Calculated properties

Crystal; System; Method; Remark; Net Al growth per cycle (400 °C) [atoms/nm²]; Net Cu growth per cycle (400 °C) [atoms/nm²]
thermal ALD of CuAl2 on Al-terminated θ-CuAl2(001) from Cu(acac)2, then AlH3(N(CH3)3); doses: 10 Pa for 2 s then 100 Pa for 10 s, with 5 s purges, acac: acetylacetonate; a mean-field microkinetic model on rev-vdW-DF2 (worse than guessing on published processes); "this model missed its lab check; the precursor already loosens a ligand as it lands; the model has no sink for the precursor's carbon, so any that stays limits growth; saturation is unsure, as dense layers rebuild the surface; the cycles deposit an excess of the co-reactant's metal, off the film's composition, with solid Al2O3 favoured; the co-reactant alone keeps depositing its own metal; not yet steady"; 1e+07; 0.24